Simulation summary

Task: estimate the r²SCAN result for an O atom (bonded to 1 In, 2 Ga and 1 Zn; 2.74 Å from the defect) at an O vacancy holding two H (charge 0; as two H on metals; the missing O was bonded to 1 In, 1 Ga and 2 Zn; nearest metals Ga at 1.9 Å, Zn at 2.2 Å, In at 2.4 Å, Zn at 2.5 Å and Ga at 3.5 Å) in amorphous InGaZnO4 (cooled at 3 K/ps) (remark: such values missed their lab check; a learned potential made the glass).
Answer: quadrupole coupling C_Q of ¹⁷O -4.09 MHz and field-gradient asymmetry η 0.77